Simulation summary

[r²SCAN] Al8BeZn3O16 (P-4m2, No. 115): calculated band gap = 5.18 eV
[r²SCAN] NiSc2 (Fd-3m, No. 227), point defect H_{i}: binding energy (BE) of one additional H atom = 0.95 eV, relaxation volume of one H interstitial = 0.1 Å^3, change in total magnetic moment of the cell on adding one H atom = 0.00 Bohr magnetons
[optB86b-vdW] SiPN (Pnma, No. 62): ρ = 2.85 g/cm^3, energy above the convex hull of competing phases = 148 meV per atom
[r2SCAN+rVV10] CuCo4Pd2Te12 (Cm): average volume per atom = 22.3 Å3/atom
[r2SCAN+rVV10] HgMoTi2 (Fm-3m, No. 225): shear modulus = 54 GPa, elastic modulus = 145 GPa
[r²SCAN] CoRuOsAu2Al4 (Cmcm): ρ = 11.32 g/cm^3, energy above the convex hull of competing phases = 16 meV per atom, energy of cohesion = 4.98 eV atom⁻¹, N(EF) = 0.24 per eV per atom
[r2SCAN+U] Ti6CCl14 (Cmce, No. 64): average volume per atom = 22.6 Å3/atom
[r²SCAN] Pt2Hf3C2 (R-3m, No. 166): compression modulus = 194 GPa